r2SCAN gives delta-TiH2 (Fm-3m) (under uniaxial strain of +1% in the [110] direction) an electronic density of states near the Fermi level (within about 0.2 eV) of 0.387 states/eV per atom, an avg. Fermi velocity v_F of 2.361 10⁵ m/s, a strain-induced change in total energy of -3.063 meV/atom and a uniaxial stress (tension positive) of -1.985 GPa. HISS predicts that MnAu3Mg (P21/m) (on the lattice of MnAu3Al) has an electronic density of states near the Fermi level (within about 0.2 eV) of 0.246 states/eV per atom, an electron spin polarization in an energy window around E_F of -6.22 % and a maximum atom-resolved spin moment of 4.516 Bohr magnetons. HSE06 predicts that Pt2Si3 (P6_3/mmc) (P = 12 GPa) has an electronic density of states near the Fermi level (within about 0.2 eV) of 0.193 states/eV per atom. LDA predicts that Ti2V2Si2C (Cm) (P = 12 GPa) has an electronic density of states near the Fermi level (within about 0.2 eV) of 0.646 states/eV per atom. r2SCAN predicts that Mo4IrRhCu2 (P4/mmm) ((001) biaxial strain, ε = -4.5%) has an electronic density of states near the Fermi level (within about 0.2 eV) of 0.857 states/eV per atom, a strain-induced change in total energy of 82.40 meV/atom and a ⟨σ_∥⟩ (tension positive) of -23.26 GPa. vdW-DF2 predicts that TiReFe4 (F-43m) (on the lattice of TiMnFe4) has an electronic density of states near the Fermi level (within about 0.2 eV) of 1.710 states/eV per atom, an electron spin polarization in an energy window around E_F of 0.28 % and a maximum atom-resolved spin moment of 1.502 Bohr magnetons. PBEsol gives V3Mn4Ga (R-3m) an electronic density of states near the Fermi level (within about 0.2 eV) of 0.559 states/eV per atom, an electron spin polarization in an energy window around E_F of -67.80 % and a maximum atom-resolved spin moment of 0.982 Bohr magnetons. rev-vdW-DF2 gives Mn2CrTe6 (C2/m) (constrained to the V2CrTe6 lattice) an electronic density of states near the Fermi level (within about 0.2 eV) of 0.568 states/eV per atom, an electron spin polarization in an energy window around E_F of -4.97 % and a maximum atom-resolved spin moment of 2.721 Bohr magnetons. HSE06 predicts that Zn2GaAl (C2/m) (+2.4% biaxial strain in the (001) plane, other dimensions held) (remark: doubtful: it relaxed to a cell whose proportions differ from the given one's by over 8%) has an electronic density of states near the Fermi level (within about 0.2 eV) of 0.300 states/eV per atom, an avg. Fermi velocity v_F of 13.80 10⁵ m/s, a strain-induced change in total energy of 10.08 meV/atom and a ⟨σ_∥⟩ (tension positive) of 3.650 GPa. optB88-vdW gives Au6InSn (Cmmm) an electronic density of states near the Fermi level (within about 0.2 eV) of 0.364 states/eV per atom. PBEsol gives TiRu3CN3 (P3m1) an electronic density of states near the Fermi level (within about 0.2 eV) of 0.738 states/eV per atom. r2SCAN gives Cu4ZnSn (P-1) an electronic density of states near the Fermi level (within about 0.2 eV) of 0.241 states/eV per atom. r2SCAN predicts that TiRu3 (Pm-3m) has an electronic density of states near the Fermi level (within about 0.2 eV) of 1.084 states/eV per atom, an avg. Fermi velocity v_F of 4.631 10⁵ m/s, a VRH Young's modulus of 292.5 GPa, an elastic stiffness coefficient c11 of 366.2 GPa, an elastic stiffness coefficient c12 of 218.2 GPa and an elastic stiffness coefficient c44 of 145.6 GPa. GAM gives ScGe2 (Cmcm) (remark: doubtful: it relaxed to a cell whose proportions differ from the given one's by over 8%) an electronic density of states near the Fermi level (within about 0.2 eV) of 0.431 states/eV per atom. optB88-vdW+SOC gives B20 CrGe (P213) (spins parallel) an electronic density of states near the Fermi level (within about 0.2 eV) of 0.992 states/eV per atom, a maximum atom-resolved spin moment of 0.754 Bohr magnetons and a maximum on-site orbital magnetic moment (absolute value) of 0.009 Bohr magnetons. LDA gives TaRuCoGa (F-43m) ((111) biaxial strain, ε = -2%) an electronic density of states near the Fermi level (within about 0.2 eV) of 0.753 states/eV per atom, an avg. Fermi velocity v_F of 2.451 10⁵ m/s, an electron spin polarization in an energy window around E_F of 18.31 %, a maximum atom-resolved spin moment of 0.472 Bohr magnetons, a magnetocrystalline anisotropy energy E_MCA (positive favors an easy axis) of -0.003 meV/atom and a magnetocrystalline anisotropy constant K (K > 0 for an easy axis) of -0.038 MJ/m³. vdW-DF2 gives Pt5NiGe3 (Amm2) an electronic density of states near the Fermi level (within about 0.2 eV) of 0.281 states/eV per atom. HSE12s gives HfRh2Cu (P4/mmm) an electronic density of states near the Fermi level (within about 0.2 eV) of 0.386 states/eV per atom and an avg. Fermi velocity v_F of 5.959 10⁵ m/s. AM05 predicts that Sc6TeSe (Amm2) has an electronic density of states near the Fermi level (within about 0.2 eV) of 1.167 states/eV per atom. PBEsol predicts that Fe5Zn (Cmmm) has an electronic density of states near the Fermi level (within about 0.2 eV) of 0.809 states/eV per atom, an electron spin polarization in an energy window around E_F of -5.25 % and a maximum atom-resolved spin moment of 2.280 Bohr magnetons. vdW-DF3-opt2 gives rock-salt InAs (P = 1 GPa) an electronic density of states near the Fermi level (within about 0.2 eV) of 0.586 states/eV per atom, an avg. Fermi velocity v_F of 8.229 10⁵ m/s, a VRH shear modulus G of 28.64 GPa, a VRH Young's modulus of 75.56 GPa, an elastic stiffness coefficient c11 of 147.7 GPa and an elastic stiffness coefficient c12 of 30.46 GPa. Experimentally, InAs (F-43m) at ambient pressure has a shear modulus of 28 GPa and a Young's modulus of 74 GPa. BEEF-vdW gives Ti2WAl2 (C2/m) (P = 15 GPa) an electronic density of states near the Fermi level (within about 0.2 eV) of 0.672 states/eV per atom. rev-vdW-DF2 predicts that Ta2SiSeTe (P3m1) (+1% uniaxial strain along [1-100]) has an electronic density of states near the Fermi level (within about 0.2 eV) of 0.273 states/eV per atom, a strain-induced change in total energy of 0.823 meV/atom and a uniaxial stress (tension positive) of 1.250 GPa. rVV10 predicts that Ba2CuBr6 (I4/mmm) has an electronic density of states near the Fermi level (within about 0.2 eV) of 0.349 states/eV per atom.